Formula, Symmetry, Theory, Lowest optical phonon at the zone centre (negative if imaginary) [cm⁻¹]
InAlO3, "R3c, no. 161", MACE-MPA-0 (machine-learned potential), 139.5
Sn2SiGe3, Cm, PET-OMat-S (machine-learned potential), 60.80
Zn2PBr, "R3m, no. 160", LDA, 48.68
IrCo2Ag, Pmmm, SevenNet-l3i5 (machine-learned potential), 62.51
TiCrC2, "R-3m, no. 166", MACE-MPA-0 (machine-learned potential), 151.2
InGaSe2, "P-3m1, no. 164", PBE+D3(BJ), 17.79
InGaS2, R3m, PET-OMAD-S+D3(BJ) (machine-learned potential), 44.51
In3Ga2P4As, "Imm2, no. 44", PET-OMAD-S+D3(BJ) (machine-learned potential), 46.16